Calculated properties

We ran r2SCAN on Ca2Pd2In (space group C2/c) and found that its hyperbolic bandwidth is 0.00 eV, its CIELAB chroma C*_ab is 10, its lightness L* is 83, its a* is -1, its yellowness (b*) is 10 and its plasma energy (minimum over polarisation directions) is 2.53 eV.
When Li3Cu6Cl5 (space group P4/mmm) is calculated with r2SCAN, the hyperbolic bandwidth is 0.81 eV, the CIELAB chroma C*_ab is 14, the lightness L* is 57, the a* is 1, the yellowness (b*) is 14 and the plasma energy (minimum over polarisation directions) is 0.02 eV.
We ran r²SCAN+rVV10 on KNaSn (space group P6_3/mmc) and found that its hyperbolic bandwidth is 1.20 eV, its CIELAB chroma C*_ab is 4, its lightness L* is 81, its a* is -1, its yellowness (b*) is -4 and its plasma energy (minimum over polarisation directions) is 2.15 eV.
When YCdSn3P5 (space group R3m) is calculated with r2SCAN, the hyperbolic bandwidth is 0.02 eV, the CIELAB chroma C*_ab is 4, the lightness L* is 76, the a* is 4, the yellowness (b*) is -2 and the plasma energy (minimum over polarisation directions) is 1.83 eV.
We ran r2SCAN on Li3CuCl2 (space group P4/nmm) and found that its hyperbolic bandwidth is 0.51 eV, its CIELAB chroma C*_ab is 12, its lightness L* is 77, its a* is 1, its yellowness (b*) is 12 and its fraction of incident solar radiation absorbed by a flat surface is 54 %.
When Ta2B (space group I4/mcm) is calculated with r2SCAN, the hyperbolic bandwidth is 0.00 eV, the CIELAB chroma C*_ab is 2, the lightness L* is 76, the a* is 1, the yellowness (b*) is -1 and the plasma energy (minimum over polarisation directions) is 3.71 eV.
We ran r2SCAN on Ca2AlSi3 (space group Fmmm) and found that its hyperbolic bandwidth is 0.00 eV, its CIELAB chroma C*_ab is 24, its lightness L* is 61, its a* is 23, its yellowness (b*) is -8 and its plasma energy (minimum over polarisation directions) is 2.89 eV.
We ran r²SCAN+rVV10 on ScPtP (space group Pnma) and found that its hyperbolic bandwidth is 0.00 eV, its CIELAB chroma C*_ab is 2, its lightness L* is 76, its a* is -2, its yellowness (b*) is 2 and its fraction of incident solar radiation absorbed by a flat surface is 52 %.
We ran r²SCAN+rVV10 on LuYRh4 (space group F-43m) and found that its hyperbolic bandwidth is 0.00 eV, its CIELAB chroma C*_ab is 4, its lightness L* is 83, its a* is 4, its yellowness (b*) is 2 and its plasma energy (minimum over polarisation directions) is 3.71 eV.
We ran r2SCAN on FeCuAl3 (space group P3m1) and found that its hyperbolic bandwidth is 0.00 eV, its CIELAB chroma C*_ab is 2, its lightness L* is 71, its a* is 0.00, its yellowness (b*) is -2 and its plasma energy (minimum over polarisation directions) is 3.87 eV.
We ran r2SCAN on Pd2Tl (space group P63/mmc) and found that its hyperbolic bandwidth is 0.00 eV, its CIELAB chroma C*_ab is 7, its lightness L* is 80, its a* is -1, its yellowness (b*) is 7 and its plasma energy (minimum over polarisation directions) is 3.78 eV.
When CaAu2 (space group P6/mmm) is calculated with r²SCAN+rVV10, the hyperbolic bandwidth is 0.49 eV, the CIELAB chroma C*_ab is 15, the lightness L* is 80, the a* is -11, the yellowness (b*) is 10 and the plasma energy (minimum over polarisation directions) is 4.94 eV.
We ran r²SCAN+rVV10 on BaMgSnBi (space group I4/mmm) and found that its hyperbolic bandwidth is 0.98 eV, its CIELAB chroma C*_ab is 8, its lightness L* is 63, its a* is 0.00, its yellowness (b*) is -8 and its plasma energy (minimum over polarisation directions) is 0.30 eV.
We ran r2SCAN on CaCd2 (space group Imma) and found that its hyperbolic bandwidth is 0.00 eV, its CIELAB chroma C*_ab is 4, its lightness L* is 86, its a* is -1, its yellowness (b*) is 4 and its plasma energy (minimum over polarisation directions) is 4.79 eV.
When YBiTe (space group P4/nmm) is calculated with r2SCAN, the hyperbolic bandwidth is 1.40 eV, the CIELAB chroma C*_ab is 9, the lightness L* is 65, the a* is 3, the yellowness (b*) is -9 and the plasma energy (minimum over polarisation directions) is 0.97 eV.
We ran r2SCAN on Sn2Sb3Te2 (space group R-3m) and found that its hyperbolic bandwidth is 0.00 eV, its CIELAB chroma C*_ab is 2, its lightness L* is 90, its a* is -1, its yellowness (b*) is -2 and its plasma energy (minimum over polarisation directions) is 5.72 eV.
When C15 NaPt2 (space group Fd-3m) is calculated with r2SCAN, the hyperbolic bandwidth is 0.00 eV, the CIELAB chroma C*_ab is 8, the lightness L* is 89, the a* is -2, the yellowness (b*) is 7 and the plasma energy (minimum over polarisation directions) is 5.55 eV.
When dinickel phosphide (space group Fm-3m) is calculated with r2SCAN, the hyperbolic bandwidth is 0.00 eV, the CIELAB chroma C*_ab is 5, the lightness L* is 71, the a* is 4, the yellowness (b*) is -1 and the plasma energy (minimum over polarisation directions) is 6.79 eV.
When C14 zirconium dialuminide is calculated with r2SCAN, the hyperbolic bandwidth is 0.00 eV, the CIELAB chroma C*_ab is 0.00, the lightness L* is 78, the a* is 0.00, the yellowness (b*) is 0.00 and the plasma energy (minimum over polarisation directions) is 2.12 eV.
We ran r2SCAN on δ-tantalum nitride (space group Fm-3m) and found that its hyperbolic bandwidth is 0.00 eV, its CIELAB chroma C*_ab is 2, its lightness L* is 96, its a* is 2, its plasma energy (minimum over polarisation directions) is 10.99 eV and its fraction of incident solar radiation absorbed by a flat surface is 7 %.
When BaRhIn2 (space group Cmcm) is calculated with r2SCAN, the hyperbolic bandwidth is 0.00 eV, the CIELAB chroma C*_ab is 6, the lightness L* is 75, the a* is 4, the yellowness (b*) is 4 and the plasma energy (minimum over polarisation directions) is 2.98 eV.
We ran r²SCAN+rVV10 on ZrTiRh (space group I4mm) and found that its hyperbolic bandwidth is 0.00 eV, its CIELAB chroma C*_ab is 7, its lightness L* is 84, its a* is -4, its yellowness (b*) is 5 and its plasma energy (minimum over polarisation directions) is 3.15 eV.
When BaHgIn3 (space group I4mm) is calculated with r²SCAN+rVV10, the hyperbolic bandwidth is 0.00 eV, the CIELAB chroma C*_ab is 4, the lightness L* is 80, the a* is 1, the yellowness (b*) is -4 and the plasma energy (minimum over polarisation directions) is 3.92 eV.
When thorium hexaboride (space group Pm-3m) is calculated with r2SCAN, the hyperbolic bandwidth is 0.00 eV, the CIELAB chroma C*_ab is 13, the lightness L* is 61, the a* is 13, the yellowness (b*) is 0.00 and the plasma energy (minimum over polarisation directions) is 6.57 eV.
When Mg2HgGa (space group Fm-3m) is calculated with r2SCAN, the hyperbolic bandwidth is 0.00 eV, the CIELAB chroma C*_ab is 31, the lightness L* is 96, the a* is -8, the yellowness (b*) is 29 and the plasma energy (minimum over polarisation directions) is 9.84 eV.
We ran r2SCAN on Y2Au2Tl (space group P4/mbm) and found that its hyperbolic bandwidth is 0.00 eV, its CIELAB chroma C*_ab is 5, its lightness L* is 80, its a* is 0.00, its yellowness (b*) is 5 and its plasma energy (minimum over polarisation directions) is 3.13 eV.
We ran r2SCAN on TiPtAl (space group P6_3/mmc) and found that its hyperbolic bandwidth is 0.00 eV, its CIELAB chroma C*_ab is 3, its lightness L* is 78, its a* is 2, its yellowness (b*) is 2 and its plasma energy (minimum over polarisation directions) is 3.76 eV.
When Heusler YPd2Sb is calculated with r2SCAN, the hyperbolic bandwidth is 0.00 eV, the CIELAB chroma C*_ab is 23, the lightness L* is 80, the a* is 1, the yellowness (b*) is 23 and the plasma energy (minimum over polarisation directions) is 3.49 eV.
When CaZnSi (space group P6_3/mmc) is calculated with r2SCAN, the hyperbolic bandwidth is 0.00 eV, the CIELAB chroma C*_ab is 13, the lightness L* is 80, the a* is -4, the yellowness (b*) is 12 and the plasma energy (minimum over polarisation directions) is 1.21 eV.
We ran r2SCAN on LiCuAl (space group Imma) and found that its hyperbolic bandwidth is 0.00 eV, its CIELAB chroma C*_ab is 4, its lightness L* is 84, its a* is -3, its yellowness (b*) is 2 and its plasma energy (minimum over polarisation directions) is 4.77 eV.
When perovskite-type LuRh3B is calculated with r²SCAN+rVV10, the hyperbolic bandwidth is 0.00 eV, the CIELAB chroma C*_ab is 8, the lightness L* is 78, the a* is 3, the yellowness (b*) is -8 and the plasma energy (minimum over polarisation directions) is 3.65 eV.
We ran r2SCAN on CaPdIn4 (space group Cmcm) and found that its hyperbolic bandwidth is 0.00 eV, its CIELAB chroma C*_ab is 3, its lightness L* is 86, its a* is 1, its yellowness (b*) is 3 and its plasma energy (minimum over polarisation directions) is 4.54 eV.